DFT results

Cu2S (Cmcm); DFT-PBEsol; minimum optical phonon frequency ω_min at the Γ point (imaginary modes negative): 55.96 cm-1
AlO6Sr2Ta (I4/m), on the lattice of Sr2AlBiO6; DFT-r2SCAN (remark: doubtful); minimum optical phonon frequency ω_min at the Γ point (imaginary modes negative): 45.06 cm-1
GaRu8 (I4/mmm), on the lattice of Cu8Ga; SevenNet-l3i5 (machine-learned potential); minimum optical phonon frequency ω_min at the Γ point (imaginary modes negative): 138.4 cm-1
InRu2Y3 (P4/mmm), +1% biaxial strain in the (110) plane; SevenNet-l3i5 (machine-learned potential); minimum optical phonon frequency ω_min at the Γ point (imaginary modes negative): 44.49 cm-1
Al3BP3Sb (P3m1), at 2 GPa; DFT-HSE06; minimum optical phonon frequency ω_min at the Γ point (imaginary modes negative): 40.81 cm-1
Pb5Se3Te2 (Immm), at 4 GPa; DFT-r2SCAN; minimum optical phonon frequency ω_min at the Γ point (imaginary modes negative): 16.01 cm-1
AsLa2Te (P4/mmm); PET-OMat-S (machine-learned potential); minimum optical phonon frequency ω_min at the Γ point (imaginary modes negative): 60.83 cm-1
Ag2HgS4Si (Pmn2_1); MACE-MPA-0 (machine-learned potential); minimum optical phonon frequency ω_min at the Γ point (imaginary modes negative): 23.06 cm-1
AlIn3P4 (P-43m), -3% uniaxial strain along [111]; DFT-PBEsol; minimum optical phonon frequency ω_min at the Γ point (imaginary modes negative): 61.78 cm-1
Ag3CaGa (I4mm); DFT-r2SCAN; minimum optical phonon frequency ω_min at the Γ point (imaginary modes negative): 78.77 cm-1
Ta3Hg (Pm-3n); DFT-r2SCAN; minimum optical phonon frequency ω_min at the Γ point (imaginary modes negative): 61.18 cm-1
B2Rh3Sc (P6/mmm), on the lattice of YRh3B2; PET-MAD-S 1.6 (machine-learned potential); minimum optical phonon frequency ω_min at the Γ point (imaginary modes negative): 12.96 cm-1